First-principles data

Within DFT (r2SCAN), Pt2InSb [P-6m2] is found to have an imaginary part of the dielectric constant due to interband transitions at 3 eV of 11 and an imaginary part of the dielectric constant due to interband transitions at 5 eV of 8.5.

Within DFT (r2SCAN), CoPd₄Pt [C2/m] is found to have an elastic constant C11 of 309 GPa, an elastic constant C12 of 149 GPa, an elastic constant C13 of 126 GPa, an elastic constant C22 of 296 GPa, an elastic constant C23 of 127 GPa and an elastic constant C33 of 326 GPa.

Within DFT (r2SCAN), Sr2MgRh4Bi3 [P-4m2] is found to have a bulk modulus B0 of 87 GPa.

C14H12Cl2Cu2N6 [C2/c] was studied in r2SCAN+rVV10, where its distance to the convex hull equals 267 meV per atom, its cohesive energy Ec equals 4.91 eV per atom and its volumetric mass density equals 2.15 g cm⁻³.

Within DFT (r2SCAN), GaPt₂Sr₂ [Immm] is found to have a bulk modulus B0 of 70 GPa.

Within DFT (r2SCAN), HoPt [Pnma] is found to have an average volume per atom of 21.5 Å3/atom.

TiV₈W₃ [P3m1] was studied in DFT (r2SCAN), where its real part of the relative permittivity at 633 nm equals 4.4 and its imaginary part of the dielectric function at 633 nm equals 36.

La₅Rh₂Sb [I4/mcm] was studied in DFT (r2SCAN), where its average volume per atom equals 29.0 Å3/atom.

Sr2NbVO6 [I4/m] was studied in r2SCAN+U, where its dE_g/dP equals -15.8 meV/GPa, its calculated volume deformation potential of the band gap aV equals 2.70 eV, its calculated V(∂Eg^dir/∂V) equals 2.05 eV, its d(log moment)/d(log volume) equals 0.37 and its bulk modulus under hydrostatic loading equals 170 GPa.

Within DFT (r2SCAN), Ca₂GeIn₂Sr [Cmcm] is found to have a worst-axis ρ0λ of 112 ×10⁻¹⁶ Ω m².

C₂NSe₃Y₆ [C2/m] was studied in DFT (r2SCAN), where its bulk modulus B0 equals 108 GPa.

As₄HfScY₂ [P2/m] was studied in DFT (r2SCAN), where its mean atoms-in-molecules (AIM) charge on Y equals 1.77 e, its mean atoms-in-molecules (AIM) charge on Sc equals 1.67 e, its mean atoms-in-molecules (AIM) charge on Hf equals 1.84 e and its mean atoms-in-molecules (AIM) charge on As equals -1.76 e.

Rh2SnBi [P21/c] was studied in DFT (r2SCAN), where its PDOS(EF) of rhodium 4d orbitals per eV per atom of Rh equals 0.23, its PDOS(EF) of tin 5s orbitals per eV per atom of Sn equals 0.025, its PDOS(EF) of tin 5p orbitals per eV per atom of Sn equals 0.16, its PDOS(EF) of bismuth 6s orbitals per eV per atom of Bi equals 0.031 and its PDOS(EF) of bismuth 6p orbitals per eV per atom of Bi equals 0.17.

Within DFT (r2SCAN), Sr3Ag4Ge2 [C2/m] is found to have a real part of the relative permittivity at 633 nm of -8.6 and an imaginary part of the dielectric function at 633 nm of 18.

O₄TaTi [P2₁/c] was studied in hybrid DFT (HSE06), where its calculated E_gap equals 1.76 eV.

Within DFT (r2SCAN), CuGePd₅ [C2/c] is found to have a Bader volume averaged over Pd sites of 16.1 Å³, a Bader volume averaged over Cu sites of 11.0 Å³ and a Bader volume averaged over Ge sites of 12.0 Å³.